Crystal; Symmetry; Case; Theory; Remark; Result
orthorhombic Ni3CoSi8; Cmmm; +1% biaxial strain in the (001) plane, other dimensions held; WC; -; "near-Fermi-level density of states (DOS, window half-width ≈ 0.4 eV) 0.212 states/eV per atom; E_strained − E_unstrained 3.086 meV atom⁻¹; average in-plane stress (tensile positive) 3.646 GPa"
InNa7O4; Cmmm; -; DFT (PBE); doubtful; near-Fermi-level density of states (DOS, window half-width ≈ 0.4 eV) 0.277 states/eV per atom